[rev-vdW-DF2] SiH2Cl on the CO-modified CoSi2(111) slab (silicon termination, initial CO surface density 3.6 per nm²), 1.12 nm² cell (remark: this method missed its lab check on clean surfaces): reaction energy to form it from the gases SiH4, HCl and H2 = -1.40 eV, change in adsorption energy relative to the clean surface (positive = weaker binding) = 0.34 eV
[r²SCAN+rVV10 on rev-vdW-DF2 geometries] uncoated rutile-phase SnO2(110), ordered monolayer of the amine C18H39N (R-NH2 → RNH2*, R = octadecyl), 3.11 molecules per nm², 2 per cell (remark: not checked against measurements; sensitive to the slab's thickness): reaction energy per molecule relative to the uncoated surface and gas-phase molecules (negative = favorable) = -3.43 eV
[HISS] interstitial O near the interface of Al2O3 on Ge(001), 6.7 Å into the Ge from interface 2, the lower (001) face of Ge against Al2O3, bonded to 2 Ge at charge 0 (remark: one site in one model; shallow levels aren't counted): stable charge q for E_V ≤ E_F ≤ E_C of Ge = 0.00 e
[RPBE on r²SCAN geometries] hydroxylated α-Al2O3(0001), with 15.3 bridging OH per nm², then modified (added HCl: 0.7 per nm²), recoil ejection of Cl from the surface, kick along the outward normal to the Cl atom, which has no covalent bonds to the surface and is outermost, 1.37 nm² cell at 0 K (remark: not checked against measurements; it's an ion on the surface but leaves neutral, so this includes moving an electron): energy cost of removing a neutral chlorine atom with all atomic positions fixed = 5.24 eV
[r²SCAN on HSE06 geometries] C [Fd-3m], Ge on C's site next to O on C's site, charge +1, spin 1/2, about Cs symmetry, nucleus: Ge with 1 O at 1.77 Å and 3 C at 1.77 to 1.78 Å, part of the defect, 2.73 Å from the atom with the most spin (remark: the isotropic part lacks core polarization): a_iso(⁷³Ge) = 0.61 MHz, ⁷³Ge anisotropic hf coupling A_aniso (A∥ = A_iso + 2A_aniso) = -0.31 MHz
[r²SCAN+rVV10] shorted capacitor of polar (Pca21) Hf0.5Zr0.5O2 (001) on Ti-ended TiN(111) and under RuAl(110), 8 cation planes thick, ordered alloy, rock-salt TiN and CsCl-type RuAl strained to fit the film, abrupt single-domain model, polarization counted from cubic fluorite, polarized away from the top interface, planes counted from the interface that the polarization points away from (remark: not checked against measurements; the film became distorted at an interface): average atoms-in-molecules (AIM) charge per cation in cation layer 7 = 2.54 e, average atoms-in-molecules (AIM) charge per cation in cation layer 8 = 1.98 e
[RPBE on r²SCAN geometries] trigonal Nb2N [P-31m], Hf-on-Nb substitution (HfNb), rich limits set by the pure elements or spontaneous vacancies, ignoring other compounds (remark: not checked against measurements): solution energy of Hf under Nb-rich conditions, relative to bulk Hf = -0.52 eV, solution energy of Hf under N-rich conditions, relative to bulk Hf = -1.73 eV
[harmonic transition-state theory on r²SCAN+rVV10//rev-vdW-DF2] Si-terminated HfSi(210) (axes b < c < a) step HfF* + H* → Hf* + HF* (remark: the same calculation in rev-vdW-DF2 missed its lab check on barriers): log10 of the reverse rate constant in s⁻¹ at 300 °C, per site at unit coverages = 10.4